DFT results

At the r2SCAN+D3(BJ) level, C2H6Hg2O6S2 (C2/c) (external pressure of 1.5 GPa) shows a conduction-band effective mass of 0.65 m_e.
According to r2SCAN+D3(BJ), Li2HgSiS2Se2 (Fmm2) has a conduction-band effective mass of 0.22 m_e.
At the r2SCAN level, AlN (F-43m) shows a conduction-band effective mass of 0.37 m_e.
According to HSE06+D3(BJ), C16H4F6P2O2 (P-1) has a conduction-band effective mass of 3.45 m_e.
According to r2SCAN+D3(BJ), CaSbO3 (R-3) has a conduction-band effective mass of 0.50 m_e.
At the rVV10 level, C8H7BrO2 (P-1) (external pressure of 8 GPa) shows a conduction-band effective mass of 3.32 m_e.
At the SCAN+rVV10 level, Sr2Sc2O5 (P4/mmm) (uniaxial strain ∥ [100]: -2%) shows a conduction-band effective mass of 0.75 m_e.
At the mBJ level, Cd4ZnSe5 (I-4) shows a conduction-band effective mass of 0.17 m_e.